InGaZnO$_{4}$ in a low-density amorphous state at 5.53 g/cm³, O atom (bonded to 2 In and 1 Zn; 3.05 Å from the defect) at an O vacancy holding two H (charge +2; as one H on metal and a hydroxyl; the missing O was bonded to 3 In and 1 Ga; nearest metals Ga at 1.9 Å, In at 2.3 Å, In at 2.4 Å, In at 2.6 Å and In at 3.5 Å); HSE06 on r2SCAN geometries (remark: such values missed their lab check; a learned potential made the glass; includes a lasting rearrangement of the glass); ¹⁷O QCC (C_Q): 4.04 MHz